{"formula": "non-crystalline HfO₂ with 6.7 surface OH groups per square nanometer", "case": "reaction O-H* + Hf(NO3)4 → O-Hf(NO3)3* + HNO3 at a full inhibitor layer of bis(dimethylamino)dimethylsilane (bound by SiMe2(NMe2)2 + H* → SiC4H12N* + C2H7N; 1.7 per nm²), 1.19 nm² cell", "xc": "HSE06-D3(BJ)//r2SCAN+rVV10", "remark": "not checked against measurements; one patch of a glass that a learned potential made", "reaction energy before product desorption, relative to the separated reactants [eV]": -1.00, "ΔE_r for non-interacting reactants going to non-interacting products [eV]": -1.43}
{"formula": "amorphous MoO3 with 4.1 OH per nm² (a model of molybdenum's native oxide), carrying the product of Ru(cymene)(chd) → Ru(cymene)* + chd", "case": "reaction Ru(cymene)* + H2 → Ru(H2)* + cymene, 1.46 nm² cell", "xc": "rev-vdW-DF2//r2SCAN+rVV10", "remark": "not checked against measurements; a structure isn't fully relaxed; its electronic state is in doubt; one patch of a glass that a learned potential made; the precursor's own reaction is doubtful", "ΔE_r for non-interacting reactants going to non-interacting products [eV]": 1.45}
{"formula": "amorphous Si3N4 with 4.3 NH2 and 4.3 NH per nm²", "case": "reaction N-H* + NiCp2 → N-Ni(C5H5)* + CpH (NiCp2 = bis(cyclopentadienyl)nickel), 1.16 nm² cell", "xc": "optB88-vdW//r2SCAN+rVV10", "remark": "not checked against measurements; its edge-sharing tetrahedra may be unusually reactive; one patch of a glass that a learned potential made; the slab has a lower form", "reaction energy before product desorption, relative to the separated reactants [eV]": -0.43, "ΔE_r for non-interacting reactants going to non-interacting products [eV]": 0.61, "overall energy change from isolated reactants to isolated products (with annealing of the surface) [eV]": 0.48, "product desorption energy [eV]": 1.04}
{"formula": "a-WO₃ with 4.1 OH/nm² (W native oxide model)", "case": "reaction O-[C6H11]* + MoCl5 → O-MoCl4* + [C6H11]Cl at a full inhibitor layer of 3-hexyne (bound by hexyne + H* → C6H11*; 2.7 per nm²), less one molecule per cell,, 1.46 nm² cell", "xc": "optB88-vdW//r2SCAN+rVV10", "remark": "not checked against measurements; may be too low, as electrons probably enter the slab's coarsely sampled conduction band; one patch of a glass that a learned potential made; other bonds change too", "reaction energy before product desorption, relative to the separated reactants [eV]": -0.64, "ΔE_r for non-interacting reactants going to non-interacting products [eV]": -0.18}